Computed values

We ran DFT (r2SCAN) on Zn on W's site at the top of the slip by 1/2[1-11] on (110) in W [Im-3m] (remark: not checked against measurements; the reference site may not be converged) and found that its segregation energy (on the site nearest the fault plane, negative if bound) is -0.806 eV and its change in the fault energy per 1% of sites (estimated for a dilute random solution) is -36.8 mJ/m².

When gaseous 1,4-C6H4F2 (name: 1,4-difluorobenzene) is calculated with ωB97X-D3(BJ), the C-F bond length is 1.349 Å, the shortest C-C bond length is 1.383 Å, the longest C-C bond length is 1.389 Å and the C-H bond length is 1.083 Å.

When the gas-phase reaction Al(CH3)3 + Si(OCH3)(OSiH3)3 → Al(OSi(OSiH3)3)(CH3)2 + C2H6 (second reactant: a molecular model of a methoxy group; surface modeled: silica) is calculated with PW6B95-D3(BJ)//ωB97X-D3(BJ) (remark: not checked against measurements; the new group bends back onto the metal, which a surface may not allow), the reaction enthalpy at 298 K is -227.9 kJ/mol.

We ran DFT (r2SCAN) on cadmium at the Σ7 (321)[-111] symmetric tilt grain boundary in fcc aluminum (solute at its minimum-energy site, area per solute 1.19 nm²) and found that its shortest Cd-Al distance from the solute is 2.87 Å, its Bader charge of the Cd solute is -0.24 e and its Voronoi volume of the Cd solute is 20.0 Å³.

When a free-standing (111) film of 2 cation layers cut from polar orthorhombic (Pca21) HfO2 (polar axis c, with 4 H2O taken up on each face and 1 × (H⁺ taken off on the positive face and H⁺ added on the negative face) per 45 Å² cell) is calculated with r²SCAN+rVV10 (remark: not checked against measurements; the lowest empty level may be a vacuum state; some molecules are loosely bound and turn easily; sensitive to the arrangement of H; the k-mesh can miss a band edge), the electron affinity (polarization's positive face) is 1.47 eV, the electron affinity (polarization's negative face) is 0.44 eV and the calculated band gap (counting any surface states) is 4.72 eV.

When the gas-phase dissociative ionization e⁻ + SiH3(NH2) → SiH3⁺ + NH2 + 2 e⁻ is calculated with PBE0-D3(BJ)//ωB97X-D3(BJ) (remark: not checked against measurements), the thermochemical threshold energy at 0 K is 12.40 eV.

We ran DFT (r2SCAN) on a Zn atom (bonded to 4 O; 3.48 Å from the defect) at an O vacancy (charge 0; the missing O was bonded to 1 In and 2 Ga; nearest metals In at 1.4 Å, Ga at 2.0 Å, Ga at 2.5 Å, Zn at 3.5 Å and Ga at 3.5 Å) in amorphous In-Ga-Zn oxide (In:Ga:Zn = 2:3:1) (remark: such values missed their lab check; a learned potential made the glass) and found that its quadrupole coupling C_Q of ⁶⁷Zn is 27.9 MHz and its field-gradient asymmetry η is 0.43.

We ran r²SCAN+rVV10 on one Ar atom in amorphous-phase Ta₂O₅ (closest guest–host pair Ar···O at 2.48 Å, in one cell's bottleneck, bounded by a ring of 5 Ta plus 5 O and centred 1.35 Å from the nearest atom of the glass without the guest) (remark: a learned potential made the glass; bonds of the glass change) and found that its length of the hop over the barrier is 6.9 Å, its largest net move of an atom of the glass in the hop over the barrier is 0.9 Å, its barrier of that single hop from its shallower side (at coarser settings) is 2.50 eV and its barrier of that single hop from its deeper side (at coarser settings) is 3.03 eV.